{"compound": "Mg6ZnGa", "space_group": "I4/mmm, #139", "method": "DFT-PBEsol", "remark": "doubtful", "density of states within about 0.4 eV of the Fermi level [states/eV per atom]": 0.374}
{"compound": "YScAl4", "space_group": "F-43m, #216", "method": "DFT-PBEsol", "density of states within about 0.4 eV of the Fermi level [states/eV per atom]": 0.563}
{"compound": "Y2CSe", "space_group": "P63/mmc", "system": "neutral Y vacancy, 32-atom cell", "method": "DFT-PBEsol", "density of states within about 0.4 eV of the Fermi level [states/eV per atom]": 0.514}
{"compound": "ScRh2NiB", "space_group": "P4/mmm, #123", "method": "rev-vdW-DF2", "density of states within about 0.4 eV of the Fermi level [states/eV per atom]": 0.163}
{"compound": "CsAgF3", "space_group": "Cmmm, #65", "system": "neutral missing F atom (v_F) (site 1 of 2), simulation box of 30 atoms", "method": "optPBE-vdW", "density of states within about 0.4 eV of the Fermi level [states/eV per atom]": 0.278}
{"compound": "W7MoN8", "space_group": "P2, #3", "system": "neutral Mo on the W site (Mo_W) (site 3 of 4), simulation box of 32 atoms", "method": "DFT-HSE06", "density of states within about 0.4 eV of the Fermi level [states/eV per atom]": 0.422}
{"compound": "PdCrO4", "space_group": "I41md", "method": "DFT-r2SCAN", "density of states within about 0.4 eV of the Fermi level [states/eV per atom]": 0.262, "spin polarisation near the Fermi level [%]": 94.15, "largest spin moment on one atom [μB]": 1.889}
{"compound": "full-Heusler ScPd2Pb", "method": "WC", "density of states within about 0.4 eV of the Fermi level [states/eV per atom]": 0.488}
{"compound": "Hf4Nb2Al3C3", "space_group": "C2/c", "system": "neutral Al interstitial, 24-atom cell", "method": "DFT-HSE06", "density of states within about 0.4 eV of the Fermi level [states/eV per atom]": 0.274}
{"compound": "Y2Pt4Ge3Si", "space_group": "P-4m2, #115", "method": "HSE12s", "density of states within about 0.4 eV of the Fermi level [states/eV per atom]": 0.384}
{"compound": "WAl5", "space_group": "P6322", "system": "bismuth atom occupying an aluminum lattice site (site 3 of 3), 1 out of 30", "method": "r²SCAN+SOC", "density of states within about 0.4 eV of the Fermi level [states/eV per atom]": 0.223}
{"compound": "HfSc17Ge6N6", "space_group": "Amm2", "method": "DFT-PBEsol", "density of states within about 0.4 eV of the Fermi level [states/eV per atom]": 0.672}